Simulation summary

RuAl (ruthenium monoaluminide) in Pm-3m, Pt diffusion by exchange with a vacancy, replacing ruthenium, with a ruthenium-site vacancy as its partner by PBEsol on r2SCAN geometries (remark: not checked against measurements; activation energies built on it missed their lab check) => migration barrier in all three dimensions 2.52 eV, maximum saddle-point energy of the dopant-moving jumps, with the lowest dopant–vacancy pair as zero 2.52 eV
the Ru vacancy on Al/Ru-terminated Os2Al3-type Ru2Al3(110), ideal cut by DFT-PBEsol (remark: the same calculation in r2SCAN missed its lab check on pure metals' adatoms; a lower path may exist; this ideal face wouldn't be stable in equilibrium; uses lower magnetic states in which it wasn't relaxed) => migration energy perpendicular to [-110] 2.70 eV, activation energy Q for diffusion transverse to [-110], formation plus migration, at exact stoichiometry and 300 °C 3.13 eV
V adatom on the Al-terminated (101) surface of tetragonal Al3V (Strukturbericht D0_22), unreconstructed surface, lowest-energy termination by RPBE (remark: the same calculation in r2SCAN missed its lab check on pure metals' adatoms; its lowest form is V on Al's site plus Al adatom; a lower path may exist; uses lower magnetic states in which it wasn't relaxed; this ideal face wouldn't be stable in equilibrium) => migration energy perpendicular to [010] 2.21 eV, activation energy Q for diffusion transverse to [010], formation plus migration, at exact stoichiometry and 300 °C 2.45 eV, energy of the saddle point for diffusion perpendicular to [010] with respect to the unreconstructed defect 1.68 eV
ZrSi in Cmcm, interstitial Zr by DFT-r2SCAN (remark: this method missed its lab check on diffusion in compounds; its lowest form is Zr on Si's site plus Si interstitial; a lower path may exist) => migration barrier along the a axis 1.43 eV, diffusion activation energy Q along the a axis, defect formation plus migration, stoichiometric composition at 300 °C 9.62 eV, Em (∥ a) from the lowest metastable minimum on the path 0.52 eV, migration barrier along b 1.57 eV, E_f + Em for diffusion along [010], stoichiometric crystal at 300 °C 9.75 eV, migration barrier along the b axis relative to the lowest metastable state on the path 0.65 eV
cubic boron monoarsenide in F-43m, Mg_i diffusion, path: the lowest for long-range travel, charge +2 by DFT-PBEsol (remark: not checked against measurements) => migration barrier Em 2.02 eV, pressure derivative of the migration barrier, dE_m/dP 3.8 Å3, biaxial strain sensitivity of the activation energy for migration, (001) plane, tension positive -49 meV/%, lowest (signed) strain coefficient of the migration energy among orientations, under uniaxial tension along [110] -70 meV/%, highest change in migration barrier per unit tensile strain over all orientations, uniaxial stress along [110] 22 meV/%
TiSi2 in Fddd, Ni migration by the vacancy mechanism, on Ti's site, paired with a vacancy of Ti, axes a < b < c by DFT-r2SCAN (remark: not checked against measurements; an upper bound; may be too low, as another hop didn't converge; activation energies built on it missed their lab check) => energy barrier for migration parallel to [110] 4.10 eV, maximum saddle-point energy of the dopant-moving jumps, with the lowest dopant–vacancy pair as zero 3.07 eV
Ta in Im-3m, Ni migration by the interstitial mechanism by DFT-r2SCAN (remark: not checked against measurements; activation energies built on it missed their lab check) => migration barrier in all three dimensions 0.07 eV
4H-carborundum, O_i diffusion, path: the lowest for long-range travel within one plane, charge 0 by DFT-HSE06 (remark: not checked against measurements) => migration barrier Em 3.16 eV